TaAl3–Ge(001) interface | r2SCAN | interfacial energy per unit area (γ_int): 1.16 J/m²
Ta2Se/single-layer ZrS3 contact | r²SCAN+rVV10 | work of separation without relaxation: 0.357 J/m² | equilibrium interlayer distance deq: 3.274 Å | work function Φ of the contact: 3.772 eV | change in vacuum level upon adsorption of the 2D material: 0.996 eV
V3Ge(111)/MoSe2(0001) contact | r²SCAN+rVV10 with HSE06 band edges (remark: this method failed a lab check: a barrier's change between two metals on one substrate) | n-type SBH: 0.64 eV | p-type SBH: 0.76 eV
Pd(100)/Zr3Ge(100) | r²SCAN+rVV10 | work of separation: 4.69 J/m² | minimum interfacial distance: 2.44 Å | contact potential: 1.73 eV
MgGeP2(110)/CdSiAs2(110) | r²SCAN+rVV10 | work of separation: 1.72 J/m² | minimum distance across the interface: 2.26 Å | interface dipole: -0.09 eV
Pb(111) on NbN(110) (rock salt structure) | r²SCAN+rVV10 | interlayer distance at the interface: 2.47 Å
CuAl(11-2)/InOF(101) | r²SCAN+rVV10 | minimum interfacial distance: 1.76 Å | interface dipole: -0.80 eV
β-(Al0.25Ga0.75)2O3/β-(Al0.375Ga0.625)2O3 heterojunction, pseudomorphic on β-(Al0.25Ga0.75)2O3(−201) | a dielectric-dependent hybrid + SOC | conduction-band edge of the second layer above that of the first layer: 0.244 eV | calculated band gap of the first layer: 5.554 eV | calculated band gap of the second layer: 5.886 eV
a-ZrO2 with a crystalline NbVN2 overlayer, interfacial oxygen 2 nm⁻² | r2SCAN (remark: a learned potential made the glass; this method failed its lab check) | WF_eff: 4.461 eV
a-Al2O3 with a crystalline HfTiC2 overlayer | r2SCAN (remark: a learned potential made the glass) | vacuum work function of the electrode cleaved from the insulator: 4.152 eV | ideal work of separation with unrelaxed surfaces: 1.453 J/m²
C49-TiSi2 on Si(111), with segregated Mo | r²SCAN with HSE06 band edges (remark: this method failed its lab check) | n-type SBH: 0.48 eV | p-type SBH: 0.64 eV
Ni2B(101) covered by Pt(111) | r²SCAN+rVV10 | work of separation: 4.33 J/m² | Wad (capped at 2γ_metal): 4.20 J/m² | Young contact angle θY: 0 degrees | interlayer distance at the interface: 1.59 Å
CuZn(110) on TiSi-ended Ti5Si3(10−11) (Mn5Si3 structure) | r²SCAN+rVV10 | work of separation: 3.13 J/m² | Wad (capped at 2γ_metal): 3.13 J/m² | Young contact angle θY: 20 degrees | interlayer distance at the interface: 1.13 Å
Lu(0001)/tetragonal ZrO2(101) | r²SCAN+rVV10 | minimum interfacial distance: 2.07 Å | interface dipole: -0.21 eV
crystalline Ta3Nb on amorphous ZrO2 with 7 O/nm² between them | r²SCAN with HSE06 band edges (remark: a learned potential made the glass; doubtful) | p-type SBH: 3.95 eV
Bi2Te3(0001)/WSe2(0001) | r²SCAN+rVV10 | work of separation: 0.27 J/m² | minimum interfacial distance: 3.61 Å | interface dipole: 0.02 eV